First-principles data

| Formula | Space group | Case | Functional | Remark | Workfunction [eV] |
|---|---|---|---|---|---|
| TiRhCuSn | F-43m | (110) surface, 4.4 Å film | HSE | doubtful | 4.3 |